Calculations on a defect pair of Cl substituting for O and a Zr monovacancy in monoclinic ZrO2 with DFT-HSE06 (remark: Cl_O–v_Zr can rearrange into a lower defect; shallow levels aren't counted) yield a lowest stable charge of -3 e.
Calculations on Si on the In site in In2Si2O7 (space group No. 12) with r2SCAN with HSE06 band edges (remark: further charges may be stable) yield a transition level above valence band (+1/0) of 4.13 eV and a transition level below conduction band (+1/0) of 0.58 eV.
With DFT-HSE06, we obtain for Sc on Hf's site in HfZrO4 (space group Pc) (an ordered alloy) a net spin moment (charge 0) of 1 μB and a net spin moment (charge -1) of 0 μB.
Calculations on the (10-13) surface of CsCu3S2 (space group P-3m1) (ending in half a plane of CsCu2 over S, from the bulk band edges) with r2SCAN+rVV10 yield an electron affinity of 2.88 eV.